## C7Sn [Cm]
GFN1-xTB (tight binding) results
remark: doubtful: it relaxed to a cell whose proportions differ from the given one's by over 8%
lowest Γ-point phonon frequency excluding acoustic modes (imaginary reported as negative): 117.8 cm⁻¹